Simulation summary

At the HISS level, vacant O site near the boundary between non-crystalline SiO2 and non-crystalline InGaZnO4 (model 2) (site with 1 In, 1 Si and 1 Zn neighbors in amorphous InGaZnO4, 0.5 Å away from interface 1) (remark: one site in one model; the glass itself may hold the carrier; includes a wider rearrangement of the stack; not converged with the cell's size; a lower structure may be missing; the same calculation in HSE06 missed its lab check) shows a (+2/0) charge transition level above the VBM of amorphous InGaZnO4 of 3.41 eV.
At the rev-vdW-DF2//r2SCAN+rVV10 level, the removal of one surface atom as Ag(g) on clean Ag(111) surface after uptake of 1.2 Cl atoms/nm² (cell area 0.86 nm²) (remark: not checked against measurements; an upper bound) shows a ΔE_removal at the most favorable site found, with any ligands drawn from the surface of 3.20 eV.
At the DD-PBE0 on HSE06 geometries level, the cadmium interstitial in Si-I (charge +1, spin 1/2, about Td symmetry, nucleus: Si with 4 Si at 2.35 to 2.46 Å and 1 Cd at 2.80 Å, 2.8 Å from the atom with the most spin, mean of 6 alike) (remark: this charge is never the stable one; probably depends on the cell's size; the isotropic part lacks core polarization) shows a ²⁹Si a_iso of -18.9 MHz and an anisotropic ²⁹Si hyperfine constant b (A∥ = a + 2b) of 0.18 MHz.
According to ωB97M-V/SMD//B3LYP-D4, the first transition state in the aqueous oxidation of the Si-C bond of Si(OSiH3)3-CH3 (a cluster model of a low-k organosilicate) by peracetic acid (3 further explicit waters, etchant at 1 mol/L, multistep oxidation; at this point: Si-O forms and 3 H transfers) has a Si-C Wiberg bond order (bond to the leaving group) of 0.79, a partial charge on the central Si from IAO population analysis of 1.76 e, a partial charge on the leaving carbon from intrinsic atomic orbital analysis of -0.91 e and a WBI of the forming Si–O bond of 0.38.
According to HSE06, V_O defect in the interface region of a-Al2O3 on a-InGa3Zn2O8 (site with 1 Al, 1 Ga and 1 Zn neighbors in amorphous InGa3Zn2O8, 0.3 Å away from interface 1) (remark: one site in one model) has a net spin moment, q = +1 of 1 Bohr magnetons, a minimum cross-vacancy Ga-Zn distance, q = +1 of 2.73 Å and a largest local magnetic moment by Hirshfeld analysis, on Ga, charge state +1 of 0.29 Bohr magnetons.
According to ωB97M-V/SMD//B3LYP-D4, the first intermediate in the aqueous cleavage of the Si-H bond of Si(NH2)3-H (a cluster model of hydrogen-rich nitride or polysilazane) by water (3 further explicit waters, in pure water, associative path; at this point: adduct) has a Si-H Wiberg bond order (bond to the leaving group) of 0.82, a partial charge on the central Si from IAO population analysis of 1.52 e, a partial charge on the leaving hydrogen from intrinsic atomic orbital analysis of -0.25 e and a Wiberg bond order (WBO) of the new silicon–oxygen bond of 0.58.
At the LAK on r2SCAN geometries level, an O atom (bonded to 4 In at 2.11 to 2.28 Å) in amorphous In-Ga-Zn oxide (In:Ga:Zn = 3:1:2) (defect-free, quenched sample 5) (remark: such values missed their lab check; a learned potential made the glass) shows a C_Q(¹⁷O) of 0.62 MHz.
At the r2SCAN level, an O atom (bonded to 4 Zn at 1.93 to 2.07 Å) in amorphous Ga-Zn oxide (Ga:Zn = 1:5) (defect-free, quenched sample 2) (remark: such values missed their lab check; a learned potential made the glass) shows a C_Q(¹⁷O) of -3.23 MHz and an asymmetry η_Q of the quadrupole coupling tensor of 0.16.
At the r2SCAN+rVV10 level, the tetragonal (P42/nmc) phase of ZrO2 doped with Ba on 3.12% of cation sites, with 1.56% of the O sites vacant for charge compensation (lattice-matched to the polar phase's (111) plane under +2% biaxial strain, own minimum-energy orientation, cation disorder from a single Zr31BaO63 SQS) (remark: the tetragonal cell is distorted, and is tetragonal only on average) shows a mean Born charge of barium of 2.79 e, a mean Born charge of zirconium of 5.37 e and a mean Born charge of oxygen of -2.69 e.
According to r2SCAN+rVV10, a 4-atom Ru cluster on bare β-Si3N4(0001) (lowest form found, unreacted with the surface) (remark: this method missed its lab check; an atom lies within the surface; the surface is metastable, as it has a lower form) has an energy cost of splitting off one atom as an isolated adatom of -0.45 eV.
At the ωB97M-V//ωB97X-D3(BJ) level, the gas-phase dissociative ionization e⁻ + HfCp(OMe)2 → HfCp(OMe) + OCH3⁺ (rearranged) + 2 e⁻ (remark: not checked against measurements; spin-contaminated) shows a thermodynamic threshold energy at 0 K of 12.08 eV.
At the r2SCAN level, the substitutional-interstitial Si-N pair (Si on the Cu site) in Cu in Fm-3m (supercell with 108 lattice sites) (remark: not checked against measurements; only an order of magnitude, with no vibrational entropy) shows a log10 of the equilibrium association constant K = [XY]/([X][Y]) in dilute solution at 100 °C (pair and free-solute concentrations per host atom) of 6.5 and a log10 of the equilibrium association constant K = [XY]/([X][Y]) in dilute solution at 400 °C (pair and free-solute concentrations per host atom) of 3.9.